Compound, Symmetry, Case, Method, Remark, Result, measured
α-SnO, -, uniaxially strained by +2.4% along [110], MVS, doubtful: the gap is so narrow that the bands may be crossed or inverted, computed E_g^dir 1.966 eV, unstrained SnO (P4/nmm): smallest direct gap = 2.27 eV
Au2TlInS4, P2221, -, DFT-PBEsol, -, mean atomic volume 24 A^3/atom, -
RbCuWO4, I-4, "+3% biaxial strain in the (001) plane, other dimensions held", DFT (r2SCAN), -, ΔE vs. the undeformed cell 4.968 meV/atom; direction-averaged in-plane stress σ_ip (positive for tension) 1.536 GPa, -
Ni₁₃Pd₃, P6̄m2, -, PBEsol+DMFT, -, largest local d moment surviving at long times in the paramagnet 0.419 μ_B; max. d-shell μ_inst 1.046 μ_B; quasiparticle mass renormalisation 2.499, -
corundum-type In₂S₃, -, -, BEEF-vdW, -, CBM effective mass 0.08 m_0, -
HfNbIr6, Fm-3m, -, SevenNet-0 (machine-learned potential), without LO-TO splitting, highest Γ-point phonon frequency 140 1/cm, -
VMnKF₆, P312, "(0001) biaxial strain, ε = -2%", hybrid DFT (HSE06), -, strain perpendicular to the (0001) plane 2.576 %, -
SbTiO₃, R3m, -, hybrid DFT (HSE06), -, crystal density 5.250 g/cm^3; average nearest-neighbor distance 1.982 Å; unit-cell parameter a 5.755 Å; unit-cell edge length c 7.199 Å; average distance from the Ti site to its 6 nearest neighbors 2.082 Å, -
Pd₂Ir, I4/mmm, -, DFT-PBEsol, -, elastic stiffness c13 208.8 GPa; elastic stiffness c33 328.3 GPa; elastic stiffness c44 121.0 GPa; isotropic Poisson ratio (VRH) 0.329; polycrystalline longitudinal elastic wave velocity v_l 4.977 km s⁻¹; transverse wave speed c_T in a polycrystalline solid 2.513 km s⁻¹, -
AlCuRu₂, P4/mmm, -, PET-OMat-S (machine-learned potential), without LO-TO splitting, highest Γ-point phonon frequency 332 1/cm, -
ordered CoPTe₀.₆₂₅Se₀.₃₇₅, P1, -, GW (G0W0 from PBEsol), -, computed E_g^dir 0.928 eV, -
GaInSe₃, P6₃/mmc, in the unit cell of InGaS₃, DFT-PBEsol, -, computed energy band gap 0.0 eV, -